Task: estimate the HSE06 result for the (10-10) surface of Cd2ZnS3 in P63mc (3.5 Å film).
Answer: mean NN distance 2.363 Å, film thickness measured between the outermost atomic centers 1.930 Å and separation of the closest pair of atoms 2.254 Å

In the lab, bulk HfO2 (monoclinic, P21/c) shows a band gap of 5.7 eV.
Q: What does PBEsol give for orthorhombic-I HfO2(010) (15.0 Å thick film)?
A: The theoretical band gap is 3.84 eV.

Task: estimate the r2SCAN+D3(BJ) result for a freestanding sheet of orthorhombic ordered Sb2S1.5Se1.5 in No. 26 (1-layer slab) (remark: doubtful).
Answer: ionisation energy 5.60 eV

Task: estimate the mBJ result for a neutral In-on-Ga antisite in In2GaAlSb4 in P-4m2 (32-atom cell).
Answer: theoretical widest DOS gap near the Fermi level EF 0.780 eV and theoretical E_gap (HOMO-LUMO) 0.780 eV

Task: estimate the PET-OMAD-S (machine-learned potential) result for orthorhombic IrIn3 in No. 62.
Answer: ΔHf -0.18 eV atom⁻¹

Q: What does r2SCAN give for BaZnS2 in P42/m?
A: The average volume per atom is 32.1 Å³/atom.

Q: What does HISS give for a (110) slab of TaPt5 (around 14 Å thick, {311} surface in the parent cubic setting, substitutional Pd on the outermost Pt sites)?
A: The electronic density of states near the Fermi level (within about 0.2 eV) is 0.402 states/eV per atom.

Task: estimate the PBEsol result for Pd replacing Ga in GaP (substituted fraction x = 1/27) (remark: doubtful).
Answer: net spin magnetization integrated over the cell 0.233 μ_B and largest on-site spin moment 0.046 μ_B

Task: estimate the r2SCAN result for Nb2V2S5Te3 in Pm (remark: doubtful: it includes the strain energy of another functional's geometry).
Answer: ΔHf -0.89 eV atom⁻¹

Q: What does r2SCAN+SOC give for triclinic Sc5SeS5 in No. 2?
A: The electronic density of states near the Fermi level (within about 0.4 eV) is 0.378 states/eV per atom.

Q: What does mBEEF give for cubic Ba2IrO6(110) in No. 225 (11.4 Å thick film)?
A: The theoretical band gap is 0.00 eV.

Q: What does LDA give for the (110) surface of RhCo3 in P4/mmm (5.4 Å film)?
A: The electronic density of states near the Fermi level (within about 0.2 eV) is 1.758 states/eV per atom, the spin polarization near EF is -47.02 % and the largest on-site spin moment is 1.781 μ_B.

Task: estimate the HSE12s result for a freestanding sheet of trigonal Sn2Se3 in No. 164 (2-layer slab).
Answer: vacuum work function 5.06 eV

Q: What does r2SCAN give for cubic NbCo2Cu(110) in No. 225 (8.2 Å thick film)?
A: The vacuum work function is 4.56 eV.

Q: What does r2SCAN give for the (11-20) surface of Ti2VC in P63/mmc (5.9 Å film)?
A: The electronic density of states near the Fermi level (within about 0.2 eV) is 0.940 states/eV per atom.

Task: estimate the BEEF-vdW result for In replacing Sn in orthorhombic ordered MgSn0.5Ge0.5N2 in No. 31 (substituted fraction x = 1/4) (remark: doubtful: it includes the strain energy of another functional's geometry).
Answer: substitution energy 1.60 eV

Task: estimate the PET-OMat-S (machine-learned potential) result for the (110) surface of HfAlC2 in P4/mmm (11.3 Å film).
Answer: surface formation energy 1.12 J m-2

Task: estimate the HSE12s+SOC result for monoclinic Ca3PdCu(010) in No. 11 (4.2 Å thick film).
Answer: theoretical band gap 0.00 eV

Q: What does PBEsol give for orthorhombic Pt2B(010) in No. 70 (6.4 Å thick film)?
A: The vacuum work function is 5.47 eV.

Q: What does HSE06 give for trigonal Sn3As2Se6 in No. 147?
A: The theoretical widest DOS gap near the Fermi level EF is 0.342 eV and the theoretical E_gap (HOMO-LUMO) is 0.342 eV.

Q: What does PBEsol give for hexagonal Zr3MnAl3Si2 in No. 189?
A: The electronic density of states near the Fermi level (within about 0.4 eV) is 0.589 states/eV per atom.

Q: What does PBEsol+SOC give for the (110) surface of Fe3Co2Pd in P4/mmm (3.8 Å film)?
A: The electronic density of states near the Fermi level (within about 0.2 eV) is 0.822 states/eV per atom, the largest on-site spin moment is 2.962 μ_B and the largest absolute orbital contribution to an atom's magnetic moment is 0.082 μ_B.

Q: What does HISS give for Se replacing O (site 4 of 8) in monoclinic ordered Hf0.5Ti0.5NbO4 in No. 6 (substituted fraction x = 1/16)?
A: The electronic density of states near the Fermi level (within about 0.4 eV) is 0.130 states/eV per atom.

Q: What does LDA give for Co replacing Fe in tetragonal Fe2TlS2 in No. 139 (substituted fraction x = 1/10)?
A: The electronic density of states near the Fermi level (within about 0.4 eV) is 0.603 states/eV per atom.